First-principles data

## SnSiO4(100) surface in I-4, No. 82, 7.9 Å film
r²SCAN results
ionization energy: 8.76 eV

## GeBiSbSe4 in R3m, No. 160
r²SCAN+rVV10 results
remark: doubtful: the gap is so narrow that the bands may be inverted
mean electron effective mass: 0.18 m_e

## AgAlSeS in I2_12_12_1, No. 24
WC results
remark: doubtful: it includes the strain energy of another functional's geometry
formation energy: -0.67 eV/atom

## HfPt2S6 in P-31m, No. 162
SevenNet-0+D3(BJ) (machine-learned potential) results
remark: doubtful: it relaxed to a cell whose proportions differ from the given one's by over 8%
volume: 18.4 Å³/atom

## MnS in R-3m, No. 166
PBE results
largest spin moment on one atom: 3.959 μB
measured: MnS (α, Fm-3m): ordered moment = 5 μB (for Mn, 4.2 K)

## HfZrN2 in P-6m2, No. 187
PBEsol results
remark: doubtful
mean Fermi velocity: 5.716 10⁵ m/s

## hexagonal diamond Si in P63/mmc, neutral O interstitial, 36-atom cell
LDA results
computed widest gap near the Fermi level: 0.359 eV
computed gap between filled and empty levels: 0.359 eV
measured: undoped Si (4H, P63/mmc): optical gap = 1.2 eV (single crystal)

## ScLiSn in F-43m, No. 216
PBE results
lattice constant a: 6.328 Å

## WMoS4 in Pmma, No. 51, two-dimensional structure, 1 layer
PBE+D3(BJ) results
electron affinity: 4.03 eV

## CdZn2Se3 in P6_3mc, No. 186
MACE-MPA-0+D3(BJ) (machine-learned potential) results
volume: 24.7 Å³/atom

## Zr4CoAu in I422, No. 97, neutral Co-on-Au antisite, 24-atom cell, from the pure elements
optB88-vdW results
remark: doubtful: it includes the strain energy of another functional's geometry
formation energy: -0.04 eV

## NaMo3Se3(0001) surface in P6_3/m, No. 176, 4.5 Å film
MACE-MPA-0+D3(BJ) (machine-learned potential) results
surface energy: 1.13 J/m2

## BiSb3SeTe5 in P1, No. 1, Br on the Te site (next to 1 Bi and 5 Sb), 1 in 15
LDA results
computed gap between filled and empty levels: 0.000 eV

## GaAlO3 in R3c, No. 161
MACE-MPA-0 (machine-learned potential) results
volume: 9.3 Å³/atom

## Hf2CN in R-3m, B substituting for C, 1 in 7
PBEsol results
density of states within about 0.4 eV of the Fermi level: 0.222 states/eV per atom

## Bi4Se3SI4 in Pm
LDA results
formation energy: -0.57 eV/atom